Task: estimate the vdW-DF-cx result for the point defect Rh_Pt⁰ in Fe-Rh-Pt compound Fe4RhPt in F-43m (relative to the pure elements, supercell of 24 atoms) (remark: doubtful: it includes the strain energy of another functional's geometry).
Answer: E_form 0.6 eV

Q: What does HSE06 give for a neutral In-on-Mg antisite in Mg4In4Sn in I4/mmm (27-atom cell, from the pure elements) (remark: doubtful: it includes the strain energy of another functional's geometry)?
A: The E_form is 0.3 eV.

Q: What does r2SCAN give for the point defect P_O (site 7 of 7) in CsHO7S2 in P-1 (1 in every 28 substituted)?
A: The total spin moment ms of the cell is 1 μB and the maximum site-projected spin moment is 0.450 μB.

Task: estimate the GAM result for C2Ge3Si4Sn (100) in Imm2 (d_slab = 5.2 Å) (remark: doubtful: it includes the strain energy of another functional's geometry).
Answer: specific surface energy 0.6 J m⁻²

Task: estimate the r2SCAN result for the point defect Zn_Al (next to 5 Al, 4 Ni and 4 Pt) in Rh-Pt-Ni-Al compound RhPtNiAl3 in P4mm (1 in every 12 substituted).
Answer: near-Fermi-level density of states (DOS, window half-width ≈ 0.4 eV) 0.372 states/eV per atom

Task: estimate the r2SCAN result for the (11-20) surface of Hf4AuZnN2 in P-6m2 (8.0 Å film).
Answer: near-Fermi-level density of states (DOS, window half-width ≈ 0.2 eV) 0.511 states/eV per atom

Q: What does Hartree-Fock give for the point defect Cl_O in LaVO4 (lanthanum vanadium oxide) in I4_1/a (3.12% Cl-doped) (remark: doubtful: the cell isn't fully relaxed)?
A: The total spin moment ms of the cell is 1 μB and the maximum site-projected spin moment is 0.857 μB.

Task: estimate the PBEsol result for K3ScTa2O9 in P-3m1.
Answer: bulk modulus B0 149 GPa

Task: estimate the PBEsol result for Ni2AgCuAl6 in P3m1.
Answer: heat of formation -0.4 eV/atom

Q: What does r2SCAN+rVV10 give for the point defect V_N⁰ (site 1 of 6) in TiTa3W2N6 (titanium tantalum tungsten nitride) in P3m1 (supercell of 48 atoms)?
A: The near-Fermi-level density of states (DOS, window half-width ≈ 0.4 eV) is 0.332 states/eV per atom, the spin polarization near the Fermi level is -11.27 %, the total spin moment ms of the cell is 1.357 μB and the maximum site-projected spin moment is 0.216 μB.

Task: estimate the PBEsol result for the point defect Ge_As in AsSb2Sc4Te in P2/m (1 in every 4 substituted).
Answer: substitutional energy 1.1 eV

Task: estimate the WC result for CsH2O2P (100) in Pnma (d_slab = 12.7 Å) (remark: doubtful: it includes the strain energy of another functional's geometry).
Answer: specific surface energy 0.1 J m⁻²

Task: estimate the HSE06 result for Hf4Zr2VSb2 (hafnium zirconium vanadium antimonide) in Amm2.
Answer: near-Fermi-level density of states (DOS, window half-width ≈ 0.4 eV) 0.523 states/eV per atom and maximum phonon frequency at Γ (simulation cell) 298.9 cm^-1

Q: What does MVS give for HfTiC2 (hafnium titanium carbide) in Pmmn?
A: The near-Fermi-level density of states (DOS, window half-width ≈ 0.2 eV) is 0.120 states/eV per atom.

Task: estimate the SG4 result for the (110) face of Sc-Ni-Al compound ScNi5Al4 in P4/mmm (d_slab = 6.1 Å).
Answer: near-Fermi-level density of states (DOS, window half-width ≈ 0.2 eV) 0.602 states/eV per atom

Task: estimate the BEEF-vdW result for the point defect P_Se in Mo3S7SeTa in P3m1 (1 in every 4 substituted).
Answer: near-Fermi-level density of states (DOS, window half-width ≈ 0.4 eV) 0.297 states/eV per atom

Q: What does r2SCAN give for B substituting for Ge (site 3 of 10) in Sn2Ge5 in Cm (1 in 30)?
A: The lattice constant a is 7.219 Å, the lattice constant b is 4.166 Å, the lattice constant c is 24.02 Å, the average of the 4 shortest interatomic distances from the doping site is 2.247 Å and the volumetric strain based on volume per atom is -2.419 %.

Q: What does BLYP give for WMn4Ru in F-43m (remark: doubtful: the average over energy may be far from the value at the Fermi level itself, and can even change the other way)?
A: The near-Fermi-level density of states (DOS, window half-width ≈ 0.4 eV) is 1.300 states/eV per atom.

Task: estimate the LDA result for Pu4Bi3Sb (plutonium bismuth antimonide) in Pm-3m.
Answer: magnetic moment per atom 2.5 Bohr magnetons per atom

Task: estimate the r2SCAN result for BaBrHO (010) in Pnma (d_slab = 10.8 Å).
Answer: geometric slab thickness excluding atomic radii 11.25 Å and shortest nearest-neighbor distance 0.962 Å

Task: estimate the r2SCAN result for the (100) face of Sr-Co-Ga compound SrCo2Ga2 in P4/nmm (d_slab = 6.2 Å) (remark: doubtful: it includes the strain energy of another functional's geometry).
Answer: specific surface energy 1.0 J m⁻²

Task: estimate the r2SCAN+rVV10 result for W2Mo2STe7 in P3m1.
Answer: lattice constant a 3.488 Å and lattice constant c 28.01 Å

Q: What does PBEsol give for KIBr in C2/m (remark: doubtful)?
A: The lattice angle β of the conventional cell is 109.5 deg.

Q: What does PBEsol give for the Lu-Pd-Au-Cu compound Lu4PdAuCu2 in Pm?
A: The heat of formation is -0.6 eV/atom.

Q: What does PBEsol give for the Ba-Zn-Ga compound BaZnGa in P6_3/mmc?
A: The heat of formation is -0.3 eV/atom.

Task: estimate the PBEsol result for Al2Ga3P3Sb2 in Imm2.
Answer: harmonic mean of the directional hole effective masses 0.178 mₑ

Q: What does r2SCAN give for the point defect B_i⁰ in In-Sn compound In3Sn in P4/mmm (supercell of 32 atoms)?
A: The maximum atomic displacement in the host lattice is 0.275 Å.

Task: estimate the r2SCAN+rVV10+SOC result for a sheet of LuHCl in R-3m (3 layers).
Answer: near-Fermi-level density of states (DOS, window half-width ≈ 0.2 eV) 0.133 states/eV per atom

Task: estimate the PBEsol result for the La-Zn compound La13Zn2 in P-1.
Answer: near-Fermi-level density of states (DOS, window half-width ≈ 0.4 eV) 1.368 states/eV per atom

Q: What does HSE06 give for the (110) surface of ZrTa2NbN4 in P4mm (4.4 Å film)?
A: The electron work function is 2.7 eV.

Task: estimate the r2SCAN+SOC result for the Y-Pd-Zn-Ga compound YPd2ZnGa2 in P-3m1.
Answer: near-Fermi-level density of states (DOS, window half-width ≈ 0.2 eV) 0.410 states/eV per atom

Task: estimate the SOGGA11 result for the Mn-Fe-Pt-Ni compound MnFe2Pt2Ni in P2/m.
Answer: near-Fermi-level density of states (DOS, window half-width ≈ 0.4 eV) 1.058 states/eV per atom and maximum site-projected spin moment 3.569 μB